Computed values

Compound	Symmetry	Theory	Density [g cm⁻³]	Energy above the convex hull of competing phases [meV/atom]	E_coh [eV/atom]
monoclinic Cs₂TlBiI₆	No. 12	r2SCAN+rVV10	5.03	26	2.59